Calculated properties

- Zr2NbSi2 [P4/mbm]: OFR2 electronic density of states near the Fermi level (within about 0.4 eV) 0.497 states/eV per atom
- Hf3Ta2Ga3 [P-31m]: r2SCAN+SOC electronic density of states near the Fermi level (within about 0.4 eV) 0.494 states/eV per atom